Calculated properties

## amorphous indium gallium oxide with an atomic In:Ga ratio of 2:1, O atom (bonded to 2 In and 2 Ga; 3.05 Å from the defect) at interstitial H (charge -1; as H on metal; nearest metals Ga at 1.8 Å, In at 1.9 Å, Ga at 2.5 Å, Ga at 2.9 Å and Ga at 3.1 Å)
LAK on r2SCAN geometries results
remark: such values missed their lab check; a learned potential made the glass; usually not the lowest form at this charge
C_Q (e²qQ/h) of ¹⁷O: 2.39 MHz

## amorphous gallium zinc oxide with an atomic Ga:Zn ratio of 1:2, O atom (bonded to 4 Zn at 1.94 to 2.04 Å), defect-free, quenched sample 5
HSE06 on r2SCAN geometries results
remark: such values missed their lab check; a learned potential made the glass
C_Q (e²qQ/h) of ¹⁷O: 4.82 MHz